Computed values

* CaY2Al9 (R-3m), neutral Y_Al defect (site 2 of 3), 48-site supercell: r²SCAN mean density of states in a window of roughly ±0.4 eV centred on EF 0.428 states/eV per atom
* Nb2PtSi2 (C2/m), neutral Va_Pt defect, 30-site supercell: r²SCAN (remark: doubtful: the average over energy may be far from the value at the Fermi level itself, and can even change the other way) mean density of states in a window of roughly ±0.4 eV centred on EF 0.379 states/eV per atom
* Mo8Cr (I4/mmm): PBEsol mean density of states in a window of roughly ±0.4 eV centred on EF 0.698 states/eV per atom
* Cu3Au-type CrPt3, Ge_Pt defect, Ge doping level: 8.33%: HSEsol (remark: doubtful: the cells may be in different spin or electronic states, so their differences needn't come from the stated change) mean density of states in a window of roughly ±0.4 eV centred on EF 0.586 states/eV per atom, spin polarization near EF 56.75 %, total spin moment ms of the cell 13.08 μB, maximum local spin moment 3.445 μB
* MgLa3In12 (P4/mmm), neutral Mg_In defect (site 2 of 5), 32-site supercell: r²SCAN mean density of states in a window of roughly ±0.4 eV centred on EF 0.426 states/eV per atom
* YScFe2CGe2 (Cm), neutral Y_i defect, 28-site supercell: HSE06 mean density of states in a window of roughly ±0.4 eV centred on EF 0.340 states/eV per atom
* MgNiSi (Pnma): rVV10 mean density of states in a window of roughly ±0.4 eV centred on EF 0.369 states/eV per atom
* Hf3Zr5C4S2O2 (Pm): r²SCAN mean density of states in a window of roughly ±0.4 eV centred on EF 0.267 states/eV per atom, excess enthalpy over a mechanical mixture of R-3m Zr4C2SO and R-3m Hf4C2SO -1.696 meV per atom